First-principles data

compound, case, theory, remark, a_iso(⁷³Ge) [MHz], ⁷³Ge dipolar hyperfine constant T (A∥ = a_iso + 2T) [MHz]
zinc-blende SiGe, "Cu dopant on a Si site, an ordered alloy, charge 0, spin 1/2, about Cs symmetry, nucleus: Ge with 1 Cu at 2.33 Å and 3 Si at 2.38 to 2.41 Å, 3.85 Å from the atom with the most spin", PBEsol on HSE06 geometries, "not the lowest state that a search found; not HSE06's ground state; probably depends on the cell's size; a mean over unlike nuclei or directions; sensitive to the k-mesh; rough, as it's sensitive to the k-mesh; the isotropic part lacks core polarization", -14.7, -2.80